{"formula": "Ag2La3Sn4", "sg": "No. 12", "xc": "r²SCAN", "dNN(Ag–Sn) [angstrom]": 2.69, "dNN(La–Sn) [angstrom]": 3.37}
{"formula": "MgIn4", "sg": "P4/mmm", "xc": "r²SCAN", "In–In nearest-neighbor distance [angstrom]": 3.22, "dNN(Mg–In) [angstrom]": 3.22}
{"formula": "Na2HgSnSe4", "sg": "I-4", "xc": "r2SCAN+rVV10", "dNN(Sn–Se) [angstrom]": 2.53, "dNN(Hg–Se) [angstrom]": 2.66, "dNN(Na–Se) [angstrom]": 2.82}
{"formula": "Au3Nb12Rh", "sg": "No. 47", "xc": "r²SCAN", "Nb–Nb nearest-neighbor distance [angstrom]": 2.52, "dNN(Nb–Rh) [angstrom]": 2.87, "dNN(Nb–Au) [angstrom]": 2.91}